Calculated properties

Task: estimate the r²SCAN-L result for Mg2Cd2Zn2Se5S in C2.
Answer: reciprocal of the direction-averaged inverse hole effective mass 0.418 mₑ

Task: estimate the AM05 result for half-Heusler TiIrSb in F-43m.
Answer: reciprocal of the direction-averaged inverse hole effective mass 0.567 mₑ

Task: estimate the GGA-PBEsol result for ordered Cd0.25Hg0.25Zn0.5Se in I-4.
Answer: reciprocal of the direction-averaged inverse hole effective mass 0.105 mₑ, modulus of rigidity (Hill average) 20.92 GPa, Young's modulus (Voigt–Reuss–Hill average) 56.02 GPa, maximum zone-centre vibrational frequency of the computational cell 218.2 cm^-1, energy of mixing ΔE_mix (reference states: CdZnSe2 and HgZnSe2, both in space group I-42d) 0.328 meV per atom and Poisson's ratio (Hill) 0.339

Task: estimate the r²SCAN result for RbCs2TeH in P4/mmm.
Answer: reciprocal of the direction-averaged inverse hole effective mass 0.701 mₑ

Task: estimate the HSE result for Cs5AuS2Se in P4/mmm.
Answer: reciprocal of the direction-averaged inverse hole effective mass 1.290 mₑ

Task: estimate the MVS result for TaZrLaO6 in P-31c.
Answer: reciprocal of the direction-averaged inverse hole effective mass 1.951 mₑ

Task: estimate the DFT-LDA result for Ga2AlPAs2 in I-4m2.
Answer: reciprocal of the direction-averaged inverse hole effective mass 0.171 mₑ, modulus of rigidity (Hill average) 47.71 GPa, Young's modulus (Voigt–Reuss–Hill average) 119.1 GPa, elastic constant C11 151.5 GPa and elastic constant C12 28.40 GPa

Q: What does optPBE-vdW give for Ga2SrP2 in P6_3/mmc?
A: The reciprocal of the direction-averaged inverse hole effective mass is 0.093 mₑ.

Q: What does GGA-PBEsol give for ordered Cs2AuP0.5Sb0.5 in Amm2?
A: The reciprocal of the direction-averaged inverse hole effective mass is 0.846 mₑ, the modulus of rigidity (Hill average) is 5.33 GPa, the Young's modulus (Voigt–Reuss–Hill average) is 14.46 GPa, the Poisson's ratio (Hill) is 0.357 and the aggregate compressional wave velocity V_P is 1.988 km s⁻¹.

Task: estimate the r²SCAN result for ordered KVBr2.5Cl0.5 in Amm2 (remark: not the ground state; doubtful).
Answer: reciprocal of the direction-averaged inverse hole effective mass 2.852 mₑ

Q: What does r²SCAN give for ZnMgCd4Se5Te in Cm?
A: The reciprocal of the direction-averaged inverse hole effective mass is 0.357 mₑ, the maximum zone-centre vibrational frequency of the computational cell is 292.8 cm^-1 and the energy of mixing ΔE_mix (reference states: Cd4Zn2Se5Te and Cd4Mg2Se5Te, both in space group Cm) is 9.997 meV per atom.

Q: What does rVV10 give for Hf2SnS3Se3 in P3m1 (remark: doubtful: the gap is so narrow that the bands may be inverted)?
A: The reciprocal of the direction-averaged inverse hole effective mass is 0.274 mₑ.

Task: estimate the GGA-PBEsol result for Sn2HfSiO8 in Cmm2.
Answer: reciprocal of the direction-averaged inverse hole effective mass 1.647 mₑ, modulus of rigidity (Hill average) 110.9 GPa, Young's modulus (Voigt–Reuss–Hill average) 285.1 GPa, Poisson's ratio (Hill) 0.285 and aggregate compressional wave velocity V_P 7.189 km s⁻¹

Q: What does GGA-PBEsol give for NaSrP in F-43m (remark: doubtful)?
A: The reciprocal of the direction-averaged inverse hole effective mass is 1.206 mₑ.

Q: What does GGA-PBEsol give for NbAu3Se2Te2 in Cmm2?
A: The reciprocal of the direction-averaged inverse hole effective mass is 0.292 mₑ, the modulus of rigidity (Hill average) is 18.64 GPa, the Young's modulus (Voigt–Reuss–Hill average) is 47.40 GPa, the Poisson's ratio (Hill) is 0.272 and the aggregate compressional wave velocity V_P is 2.712 km s⁻¹.

Q: What does TM give for AuCaBaAs in F-43m?
A: The reciprocal of the direction-averaged inverse hole effective mass is 0.265 mₑ.

Q: What does r²SCAN give for CdNaPS4 in I-4?
A: The reciprocal of the direction-averaged inverse hole effective mass is 1.704 mₑ.

Q: What does GGA-PBEsol give for Nb2Sr2O7 in C2/m (remark: doubtful)?
A: The reciprocal of the direction-averaged inverse hole effective mass is 1.762 mₑ.

Task: estimate the r²SCAN result for BaSI in Immm (remark: doubtful).
Answer: reciprocal of the direction-averaged inverse hole effective mass 3.696 mₑ

Q: What does r²SCAN give for CsCl3 in R-3m (remark: doubtful)?
A: The reciprocal of the direction-averaged inverse hole effective mass is 5.096 mₑ.

Task: estimate the TASK result for CaSeO4 in I-4 (remark: doubtful).
Answer: reciprocal of the direction-averaged inverse hole effective mass 7.264 mₑ

Q: What does PBEsol+D3 give for InKSi2O6 in C2/c (remark: doubtful)?
A: The reciprocal of the direction-averaged inverse hole effective mass is 3.016 mₑ.

Task: estimate the GGA-PBEsol result for CdScAsS in R3m.
Answer: reciprocal of the direction-averaged inverse hole effective mass 1.529 mₑ, modulus of rigidity (Hill average) 10.82 GPa, Young's modulus (Voigt–Reuss–Hill average) 30.54 GPa, elastic constant C11 72.21 GPa and elastic constant C12 46.62 GPa

Task: estimate the DFT-LDA result for Zn2MgCaBa2Se6 in C2/m.
Answer: reciprocal of the direction-averaged inverse hole effective mass 0.407 mₑ